Calculations on orthorhombic K₂NaLiSSe [No. 25] with r2SCAN yield an electron effective mass of 0.31 m₀.
Calculations on orthorhombic CsMg₃ZnPAs₂ [No. 25] with LDA yield an electron effective mass of 0.29 m₀.